We ran DFT (r2SCAN) on the Sc3S4(1 0 0) surface (C2/m) (outermost layer half a plane of Sc, subsurface 2 S) and found that its Sc surface-atom displacement along the outward normal, referenced to the slab center is -0.49 Å.